hexagonal Nb₃VN₄ (space group P6₃/mmc), (11-28) surface | r2SCAN meta-GGA | γ_surf 2.9 J m-2
cubic perovskite BaOsO₃, treated as non-magnetic | r2SCAN meta-GGA | bulk modulus 202 GPa
monoclinic SbAsS₃ (space group P2₁/c), start: r²SCAN | GW (G0W0@r2SCAN) | computed band gap Eg 3.0 eV [measured: SbAsS3 (amorphous): optical gap = 1.87 eV (film, 298 K, indirect allowed Tauc fit, after 532 nm laser illumination, optical transmission)]
monoclinic YRu₃P₄ (space group P2₁/c) | r2SCAN+rVV10 | V/N 15 Å^3/atom
tetragonal LaYH₄ (space group I4₁/amd) | r2SCAN meta-GGA | ΔEf -0.8 eV/atom
rhombohedral Hf₃P₄ (space group R-3m) | r2SCAN+rVV10 | V/N 19 Å^3/atom
triclinic Mg₃GeO₅ (space group P-1), treated as non-magnetic | r2SCAN+U | V/N 10 Å^3/atom
trigonal Li₅MgSbTe₂ (space group P3m1), (01-12) surface | r2SCAN+rVV10 | γ_surf 0.5 J m-2
hexagonal VO (space group P-6m2) | r2SCAN+U | maximum local magnetic moment 1.93 Bohr magnetons | saturation magnetisation μ_0M_s 0.00 T | ferromagnetic stabilization energy relative to the lowest competing magnetic order -563 meV per magnetic atom
orthorhombic SrYO₂ (space group Pca2₁) | r2SCAN meta-GGA | computed band gap Eg 0.0 eV
hexagonal Sc₃AlC₂OF₂ (space group P6₃mc) | r2SCAN meta-GGA | bulk modulus 113 GPa
cubic Sr₂Ta₄H₁₃ (space group F-43m) | r2SCAN meta-GGA | calculated density 8.34 g/cm^3 | ΔE vs. competing phases 4 meV atom⁻¹ | cohesive energy per atom 3.82 eV/atom | N(EF) 0.15 per eV per atom
tetragonal MnO₂ (space group I4/m), (1 3 0) surface | r2SCAN+U (remark: may be polar) | γ_surf 1.2 J m-2
TiWN2 (space group P41) | r2SCAN meta-GGA | net spin moment 0.0 μB per atom
orthorhombic BaRu₂O₇ (space group Ama2) | r2SCAN meta-GGA (remark: the magnetic order is undecided) | net spin moment 0.2 μB per atom
V3W5Cu2 (space group P4/nmm) | r2SCAN meta-GGA | ΔEf -0.1 eV/atom
monoclinic LaCo₂AlO₅ (space group P2₁/c) | r2SCAN+U | computed direct band gap 2.32 eV
monoclinic AsSe₂ (space group C2) | r2SCAN+rVV10 | V/N 26 Å^3/atom
orthorhombic CrNiAg₂ (space group Pma2) | r2SCAN meta-GGA (remark: the magnetic order is undecided) | maximum local magnetic moment 3.05 Bohr magnetons | saturation magnetisation μ_0M_s 0.12 T | Fermi-level spin polarization magnitude 39 %
fluorite-type SrCl₂ (space group Fm-3m), (1 1 1) surface | r2SCAN meta-GGA | IP 7.6 eV
orthorhombic CuTeCl (space group Ibca) | HSE06 hybrid DFT | computed direct band gap 1.21 eV | computed band gap with SOC 1.16 eV [measured: CuTeCl (I41/amd): optical gap = 1.4 eV (single crystal, 298 K, spectral reflectance)]
monoclinic Ho₄Ga₂AlSi₂ (space group C2/m) | r2SCAN meta-GGA | ΔEf -0.8 eV/atom
monoclinic LiBe₄N₃ (space group P2₁) | r2SCAN meta-GGA | shear elastic modulus 103 GPa | Young's modulus 253 GPa
orthorhombic LaYCo₂Ru₂ (space group Imm2) | DFT (PBEsol) | V/N 16 Å^3/atom
MgW2CN2 (space group P63/mmc) | r2SCAN meta-GGA | shear elastic modulus 234 GPa | Young's modulus 562 GPa
GaTiAsO6 (space group Pna21) | r2SCAN+rVV10 | calculated density 5.51 g/cm^3 | ΔE vs. competing phases 18 meV atom⁻¹ | cohesive energy per atom 5.37 eV/atom
monoclinic TiVMoSe₅ (space group P2₁/m) | r2SCAN+rVV10 | calculated density 6.06 g/cm^3 | ΔE vs. competing phases 43 meV atom⁻¹ | cohesive energy per atom 4.68 eV/atom | N(EF) 0.29 per eV per atom
triclinic RbHg₂O₂ (space group P-1) | HSE06 hybrid DFT | computed direct band gap 2.78 eV | computed band gap with SOC 2.53 eV
triclinic ZrTa₂Ge₃ (space group P-1), treated as non-magnetic | r2SCAN meta-GGA | ΔEf -0.5 eV/atom
rhombohedral PdIn₂Se₄ (space group R-3m) | r2SCAN+rVV10 | ΔEf -0.5 eV/atom
ScGaSiO5 (space group P21/c) | r2SCAN meta-GGA | calculated density 3.76 g/cm^3 | ΔE vs. competing phases 48 meV atom⁻¹ | cohesive energy per atom 6.19 eV/atom
W2MnCoB2 (space group Pmn21) | r2SCAN meta-GGA | bulk modulus 312 GPa